Computed values

Formula & Space group & Case & Method & D(E) averaged from about 0.2 eV below to about 0.2 eV above E$_{F}$ [states/eV per atom] \\
\hline
SrPd2Sb & Pnma & (100) surface, 11.6 Å film & TM & 0.563 \\
(110)-oriented Ba$_{3}$CuIn surface & C2/m, #12 & 8.4 Å thick film & HSEsol & 0.816 \\